Simulation summary

We ran SOGGA on the V<sub>3</sub>WAl<sub>2</sub>C<sub>2</sub>(11-20) surface [P3m1, #156] (d<sub>slab</sub> = 4.4 Å) and found that its DOS near E<sub>F</sub> (about ±0.2 eV) is 0.535 states/eV per atom.
We ran DFT (PBEsol) on KTlCl<sub>2</sub> [R3m, #160] and found that its Hill shear modulus is 7.02 GPa, its VRH Young's modulus is 18.88 GPa, its second-order elastic constant C<sub>11</sub> is 25.86 GPa, its second-order elastic constant C<sub>12</sub> is 16.48 GPa and its second-order elastic constant C<sub>13</sub> is 16.05 GPa.
When Mg3La2Co2 [C2/m] is calculated with DFT (PBEsol), the formation energy from the elements is -0.04 eV per atom.
When a substitutional Ge impurity at the Ni site (Ge<sub>Ni</sub>) in L10 NiFe [P4/mmm, #123] (12.5% Ge doping) is calculated with r2SCAN meta-GGA, the cell length a is 2.502 Å, the c-axis lattice parameter is 3.631 Å, the mean dopant–neighbour distance over the 12 closest atoms is 2.552 Å and the volume change per atom is 1.830 %.
When Rb<sub>6</sub>BiAsS<sub>8</sub> [P-43m, #215] is calculated with revTPSS, the V/N is 33.4 Å³ per atom.
We ran r²SCAN+D3(BJ) on a neutral vacancy on the Te sublattice (V<sub>Te</sub>) (site 1 of 6) in ordered W<sub>0.25</sub>Mo<sub>0.75</sub>S<sub>0.5</sub>Te<sub>1.5</sub> [Pm, #6] (pure-element reservoirs, 24-atom supercell) and found that its E<sub>f</sub> is 2.79 eV.
We ran HISS+SOC on the BaSrSi(1 0 0) surface [Pnma, #62] (d<sub>slab</sub> = 8.4 Å) and found that its computed minimum direct energy gap is 0.472 eV.
When a substitutional Re impurity at the Sr site (Re<sub>Sr</sub>) (17-fold site) in beta-Sr<sub>2</sub>SiO<sub>4</sub> (1 of 16 replaced) is calculated with DFT (PBEsol) (remark: doubtful), the computed widest gap in the density of states around E<sub>F</sub> is 1.847 eV.
We ran r2SCAN meta-GGA on a substitutional Ga impurity at the Si site (Ga<sub>Si</sub>) (site 1 of 3) in GeSi<sub>6</sub> [I4<sub>1</sub>/amd, #141] (4.17% Ga doping) and found that its cell length a is 3.867 Å, its c-axis lattice parameter is 38.55 Å, its mean dopant–neighbour distance over the 4 closest atoms is 2.398 Å and its volume change per atom is 0.511 %.
When VRu<sub>2</sub>Si [P4/mmm, #123] is calculated with PBEsol+DMFT, the largest long-lived d-shell local moment in the paramagnetic state is 0.526 Bohr magnetons and the max. d-shell μ<sub>inst</sub> is 1.864 Bohr magnetons.
When the Zr<sub>3</sub>Fe(1 1 0) surface [P4/mmm, #123] (d<sub>slab</sub> = 4.5 Å) is calculated with HSE06 hybrid DFT, the DOS near E<sub>F</sub> (about ±0.2 eV) is 0.623 states/eV per atom.
We ran MACE-MPA-0 (machine-learned potential) on a substitutional In impurity at the Zn site (In<sub>Zn</sub>) in Au<sub>7</sub>Zn [Fm-3m, #225] (1 of 4 replaced) and found that its substitutional energy is -0.05 eV.
We ran DFT (PBEsol) on a substitutional Pd impurity at the Zr site (Pd<sub>Zr</sub>) (8-fold site) in Mn5Si3-type Zr<sub>5</sub>Si<sub>3</sub> [P6<sub>3</sub>/mcm, #193] (1 of 20 replaced) and found that its DOS near E<sub>F</sub> (about ±0.4 eV) is 0.584 states/eV per atom.
When a substitutional Ge impurity at the Ga site (Ge<sub>Ga</sub>) in Sc<sub>10</sub>Ga<sub>3</sub>As<sub>3</sub> [P-62m, #189] (1 of 6 replaced) is calculated with r2SCAN meta-GGA, the DOS near E<sub>F</sub> (about ±0.4 eV) is 0.629 states/eV per atom.
When MgZrAg [P4/nmm, #129] is calculated with HSE06 hybrid DFT, the DOS near E<sub>F</sub> (about ±0.2 eV) is 0.266 states/eV per atom.
When a (100)-oriented slab of CaIrSn (thickness ≈ 11 Å, indices referred to the ordered cell, Mg substituted for the outermost Ca) is calculated with rMS-RPBEl, the DOS near E<sub>F</sub> (about ±0.2 eV) is 0.611 states/eV per atom.
When the RuIr<sub>5</sub>(1 1 0) surface [P4/mmm, #123] (d<sub>slab</sub> = 7.6 Å) is calculated with HSE06 hybrid DFT, the work function is 5.65 eV.
When a neutral Zn-on-As antisite defect (Zn<sub>As</sub>) (next to 1 Hf, 2 La and 3 Zn) in LaZnHfAs<sub>3</sub> [P2<sub>1</sub>/m, #11] (pure-element reservoirs, 24-atom supercell) is calculated with optB88-vdW (remark: doubtful: it includes the strain energy of another functional's geometry), the E<sub>f</sub> is 1.79 eV.
When a neutral N vacancy in Zr6NO2 [Pnnm] (36-atom cell) is calculated with DFT (PBEsol), the DOS near E<sub>F</sub> (about ±0.4 eV) is 0.608 states/eV per atom.
When SrRh<sub>6</sub>Sn<sub>3</sub>As [P-6m2, #187] is calculated with r2SCAN meta-GGA, the DOS near E<sub>F</sub> (about ±0.4 eV) is 0.432 states/eV per atom.
We ran WC on V<sub>3</sub>WO<sub>8</sub> [Immm, #71] and found that its DOS near E<sub>F</sub> (about ±0.4 eV) is 0.459 states/eV per atom, its spin polarization near the Fermi level is 83.18 % and its largest atomic spin magnetic moment is 1.581 Bohr magnetons.
When the ordered MgS<sub>0.5</sub>Se<sub>0.5</sub>(0 1 0) surface [Pmmn, #59] (d<sub>slab</sub> = 16.0 Å) is calculated with HSE06 hybrid DFT, the ionization potential (IP) is 5.57 eV.
When MgSiO<sub>3</sub> [Imm2, #44] is calculated with r2SCAN meta-GGA, the cell length a is 2.795 Å, the lattice parameter b is 10.55 Å and the c-axis lattice parameter is 5.820 Å.
We ran SOGGA on a (110)-oriented slab of Ti<sub>5</sub>Ru<sub>3</sub> (thickness t ≈ 9 Å) and found that its work function is 4.34 eV.
We ran HISS+SOC on a 2D sheet of AsSe<sub>2</sub> [C2/m, #12] (thickness 1 layer) and found that its computed bandgap is 1.65 eV.
When a substitutional Nb impurity at the Ga site (Nb<sub>Ga</sub>) in FeCo<sub>2</sub>Ga [Fm-3m, #225] (1 of 8 replaced) is calculated with r2SCAN meta-GGA, the cell length a is 5.710 Å, the mean dopant–neighbour distance over the 8 closest atoms is 2.484 Å and the volume change per atom is 2.041 %.
We ran mBEEF on YPd<sub>2</sub>ZnGa<sub>2</sub> [P-3m1, #164] and found that its DOS near E<sub>F</sub> (about ±0.2 eV) is 0.417 states/eV per atom.
When a substitutional Sn impurity at the As site (Sn<sub>As</sub>) (site 1 of 3) in Ba<sub>2</sub>AuCu<sub>3</sub>As<sub>4</sub> [C222, #21] (1 of 12 replaced) is calculated with r2SCAN meta-GGA, the substitutional energy is 0.49 eV.
We ran DFT-LDA on Al5PAsSb3 [R3m] and found that its m<sub>h</sub>* (harmonic average over directions) is 0.208 m_0.
When a substitutional Zn impurity at the Sn site (Zn<sub>Sn</sub>) (9-fold site) in Sr<sub>3</sub>Ga<sub>2</sub>Sn<sub>3</sub> [P2<sub>1</sub>/m, #11] (1 of 12 replaced) is calculated with HSE06 hybrid DFT, the computed energy separation between the highest filled and lowest empty states is 0.000 eV.
When ordered Zn<sub>0.625</sub>Cd<sub>0.375</sub>S [Cm, #8] is calculated with DFT (PBEsol), the V/N is 21.2 Å³ per atom.
We ran HSE06 hybrid DFT on a neutral Sc vacancy (14-fold site) in Mg5Sc3 [Cmmm] (32-atom cell, Mg-rich) (remark: doubtful: it includes the strain energy of another functional's geometry) and found that its E<sub>f</sub> is 1.13 eV.